First-principles data

When the reaction O-H* + SiH2(NHtBu)2 → O-SiH2(NHtBu)* + tBuNH2 (first ligand exchange) on hydroxylated α-Al2O3(0001), with 15.3 bridging OH per nm² (1.37 nm² cell) is calculated with ωB97M-V//r2SCAN+rVV10 (remark: not checked against measurements), the adsorption energy before reaction (negative if bound) is -1.16 eV, the reaction energy (from the separated reactants to the separated products) is -0.74 eV, the reaction energy (from the separated reactants to the separated products, at the best site found) is -1.08 eV, the reaction energy (from the separated reactants to the adsorbed products, before desorption) is -1.40 eV and the desorption energy of the gaseous product is 0.66 eV.
We ran ωB97M-V//ωB97X-D3(BJ) on the gas-phase ion-pair formation e⁻ + WCl5(SMe2) → WCl5⁻ + Me2S⁺ + e⁻ (remark: not checked against measurements) and found that its thermochemical threshold energy at 0 K is 5.96 eV.
When an In atom (with a share of the trapped electrons; neighbours O at 2.07, 2.27, 2.28 and 2.32 Å; nearest metal Zn at 2.56 Å; 1.97 Å from the defect) at an O vacancy holding one H (charge -1; as H on metal; the missing O was bonded to 1 In and 2 Zn; nearest metals Zn at 1.6 Å, Zn at 1.9 Å, In at 2.0 Å, Zn at 3.0 Å and Zn at 3.1 Å) in amorphous phase of In-Ga-Zn-O with 1:1:2 cation stoichiometry is calculated with DFT (r2SCAN) (remark: a learned potential made the glass; it may ionize in a larger cell; metals trap two of the electrons, and in HSE06 such forms are almost never as stable as charge +1), the gain of s electrons in the atom's sphere (relative to the same atom without the defect) is 0.18.
We ran LAK on r2SCAN geometries on an O vacancy (charge +1; the missing O was bonded to 2 In and 2 Ga; nearest metals Ga at 2.1 Å, In at 2.2 Å, In at 2.2 Å, Ga at 2.6 Å and Ga at 3.1 Å) in amorphous In-Ga-O with In:Ga = 1:5 (remark: not checked against measurements; a learned potential made the glass; this form is never the stable one in HSE06) and found that its standard deviation of the whole ESR pattern from In, Ga and H hyperfine splittings is 227.9 mT, its standard deviation of the whole ESR pattern from In, Ga and H hyperfine splittings (without the nucleus that adds most) is 126.0 mT and its participation ratio of the spin (as a share of a cell of about 180 atoms) is 0.065.
We ran DFT (r2SCAN) on a freestanding 3.01 nm thick membrane with (111) surface orientation, made of RhAl (space group Pm-3m, No. 221) (35 atomic layers, both faces Al-terminated, 300 K, current along [1-21]) (remark: not checked against measurements) and found that its ballistic conductance per width (Fermi level shifted by -0.2 eV) is 15.3 G₀/nm, its ballistic conductance per width (Fermi level shifted by -0.1 eV) is 15.4 G₀/nm, its ballistic conductance per width (Fermi level shifted by +0.1 eV) is 15.0 G₀/nm and its ballistic conductance per width (Fermi level shifted by +0.2 eV) is 16.1 G₀/nm.
When an O atom (neighbours Ga at 1.88 Å (which has 4 O), Ga at 1.89 Å (4 O), Ga at 1.95 Å (5 O); 1.97 Å from the defect) at an O vacancy (charge +2; the missing O was bonded to 2 Ga; nearest metals Ga at 2.4 Å, Ga at 2.7 Å, Ga at 3.0 Å, Ga at 3.3 Å and Ga at 3.5 Å) in Ga2O3 (amorphous) is calculated with DFT (r2SCAN) (remark: not checked against measurements; a learned potential made the glass; without the cell's charged background, about 0.2 eV higher per unit of positive charge; with the core hole its sign may differ), the initial-state O 1s binding-energy shift (relative to its element's mean in the defect-free film) is 0.78 eV and the initial-state O 1s binding-energy shift (relative to the same atom without the defect) is 1.10 eV.
When the reaction MoO2Cl2 → MoO2Cl* + Cl* at a full inhibitor layer of butyltrihydroxysilane (bound by Si(nBu)(OH)3 → SiC4H11O3* + ½ H2; 5.6 per nm²) on pristine TiN(100) (1.78 nm² cell, gas at 10 Pa) is calculated with transition-state theory on optB88-vdW//r2SCAN+rVV10 (remark: not checked against measurements; from a constrained structure, not a true saddle; its electronic state is in doubt; with estimated vibrations), the log10 of the rate constant of the reaction from the adsorbed state in s⁻¹ (400 °C) is -32.0.
We ran r2SCAN ΔSCF on r2SCAN+rVV10 geometries on an O atom (bonded to H and C, and to Zr of the surface; donating an H bond to O) of intact adsorbed EtOH on hydroxyl-covered monoclinic ZrO2(-111) with a bridging OH density of 4.5 × 10¹⁴ cm⁻² (coverage 0.75 per nm²) (remark: not checked against measurements; a bond of the surface opens) and found that its core-level O 1s binding-energy shift (relative to O bonded to H and C in gaseous EtOH) is -1.56 eV, its initial-state part of the O 1s shift (relative to O bonded to H and C in gaseous EtOH) is 0.74 eV and its final-state (screening) part of the O 1s shift (relative to O bonded to H and C in gaseous EtOH) is -2.30 eV.
We ran harmonic transition-state theory on RPBE//rev-vdW-DF2 on the reaction CH3CHO(a) → CH3CO(a) + H(a) on IrSi(011), Si termination, b < a < c axis convention and found that its log10 of the forward rate constant in s⁻¹ (200 °C) is 7.8, its log10 of the forward rate constant in s⁻¹ (300 °C) is 8.7, its log10 of the forward rate constant in s⁻¹ (400 °C) is 9.4, its log10 of the backward rate constant in s⁻¹ (300 °C, per site at unit coverages) is 6.5 and its log10 of the reaction probability per collision from the gas (300 °C) is -3.2.
When Si-substituted InAs (F-43m, 3.12% Si occupancy on the As site, 5.6×10²⁰ cm⁻³) (periodic array of neutral dopants, at the undoped r2SCAN+rVV10 lattice, no spin-orbit coupling) is calculated with DFT (r2SCAN) (remark: not checked against measurements), the Fermi level below the valence band edge (undoped host with as many holes in rigid bands) is 0.182 eV and the density of states at the Fermi level (undoped host with as many holes in rigid bands) is 4.7e+21 per eV per cm³.
When the aqueous cleavage of the Ti-N bond of Ti(NH2)3-NHTi(NH2)3 (a cluster model of a nitrogen-rich nitride of Ti) by HF (3 further explicit waters, etchant at 1 mol/L, a path on which the metal first binds the new group) is calculated with ωB97M-V/SMD//B3LYP-D4 (remark: this method missed its lab check; includes the metal's uptake of water; the metal may hold too few waters; forms with a further bridge, which can be much lower, were left out), the electronic energy of the reactant complex relative to the separated reactants is -494.6 kJ/mol, the electronic energy of the first transition state relative to the separated reactants (Ti-F forms) is -494.1 kJ/mol, the electronic energy of the intermediate relative to the separated reactants (with the bond whole and a new group other than water on the metal) is -522.1 kJ/mol, the electronic energy of the second transition state relative to the separated reactants (Ti-N breaks) is -491.3 kJ/mol and the electronic energy of the product complex relative to the separated reactants is -513.9 kJ/mol.
When the point defect Cd(Si) in Si (charge 0, spin 1, about C3v symmetry, nucleus: Si with 4 Si at 2.36 Å, 5.84 Å from the atom with the most spin, mean of 6 alike) is calculated with PBEsol on HSE06 geometries (remark: the ground state is unsure; the isotropic part lacks core polarization), the isotropic ²⁹Si hyperfine coupling a is -3.09 MHz and the axial ²⁹Si hyperfine coupling b (A∥ = a + 2b) is -1.16 MHz.